{"compound": "Cu2SnSe2S", "space_group": "Cc", "system": "(010) surface", "method": "r2SCAN+rVV10", "surface energy [J/m2]": 0.5}
{"compound": "hexagonal Hf4AlC2N", "space_group": "P6_3/mmc, #194", "system": "(10-11) slab", "method": "DFT (r2SCAN)", "surface energy [J/m2]": 2.2}
{"compound": "monoclinic Ba(O2)2", "space_group": "C2/c, #15", "system": "(100) slab", "method": "DFT (r2SCAN)", "surface energy [J/m2]": 0.2}
{"compound": "orthorhombic Sr2Cr2F10·H2O", "space_group": "Cmce, #64", "system": "(021) slab", "method": "r2SCAN+U", "surface energy [J/m2]": 0.7}
{"compound": "Fe2Co", "space_group": "Cmcm", "system": "(131) surface", "method": "DFT (r2SCAN)", "surface energy [J/m2]": 2.7}
{"compound": "tetragonal MgIr4B4", "space_group": "P4_2/n, #86", "system": "(130) slab", "method": "DFT (r2SCAN)", "remark": "perhaps lowered by a distortion", "surface energy [J/m2]": 1.4}
{"compound": "monoclinic Ca2Zn3Ga", "space_group": "Cm, #8", "system": "(10-1) slab", "method": "DFT (r2SCAN)", "surface energy [J/m2]": 1.0}
{"compound": "orthorhombic GdV2O4", "space_group": "Fddd, #70", "system": "(021) slab", "method": "r2SCAN+U+rVV10", "remark": "may be polar", "surface energy [J/m2]": 1.9}
{"compound": "Fe8Co2Ga", "space_group": "C2/m", "system": "(111) surface", "method": "DFT (r2SCAN)", "surface energy [J/m2]": 2.5}
{"compound": "Nb5Ga2Sb", "space_group": "I4/mcm", "system": "(111) surface", "method": "DFT (r2SCAN)", "surface energy [J/m2]": 2.2}
{"compound": "monoclinic Ag8Al3", "space_group": "C2/m, #12", "system": "(31-2) slab", "method": "DFT (r2SCAN)", "surface energy [J/m2]": 0.9}
{"compound": "cubic Mo3Ni3N", "space_group": "Fd-3m, #227", "system": "(111) slab", "method": "r2SCAN+rVV10", "surface energy [J/m2]": 2.8}